DFT results

[r2SCAN] GaAuMgSc (space group F-43m): wavelength (dip in reflectance) = 540 nm, reflectance (dip in reflectance) = 43 %
[r2SCAN] Sn2InRh (space group Cmcm): wavelength (dip in reflectance) = 460 nm, reflectance (dip in reflectance) = 55 %
[r2SCAN] SnGaRh3Ca (space group P-6m2): wavelength (dip in reflectance) = 670 nm, reflectance (dip in reflectance) = 63 %
[r2SCAN] MgZr3Rh4 (space group R-3m): wavelength (dip in reflectance) = 550 nm, reflectance (dip in reflectance) = 38 %
[r2SCAN] Bi2AlHf6 (space group P-62m): wavelength (dip in reflectance) = 450 nm, reflectance (dip in reflectance) = 39 %
[r2SCAN] Pd2BaP4 (space group I4/mmm): wavelength (dip in reflectance) = 440 nm, reflectance (dip in reflectance) = 27 %
[r2SCAN] YBa2O4 (space group I4/mmm): wavelength (dip in reflectance) = 480 nm, reflectance (dip in reflectance) = 5 %
[r2SCAN] Cu5Si (space group P-62m): wavelength (dip in reflectance) = 420 nm, reflectance (dip in reflectance) = 45 %
[r2SCAN] Ru2MnTi (space group Fm-3m): wavelength (dip in reflectance) = 670 nm, reflectance (dip in reflectance) = 54 %
[r2SCAN] ZrScN (space group P-6m2): wavelength (dip in reflectance) = 460 nm, reflectance (dip in reflectance) = 44 %
[r2SCAN] BaZnIn (space group P-6m2): wavelength (dip in reflectance) = 490 nm, reflectance (dip in reflectance) = 35 %
[r2SCAN] GaY4Se3 (space group Pm-3m): wavelength (dip in reflectance) = 550 nm, reflectance (dip in reflectance) = 30 %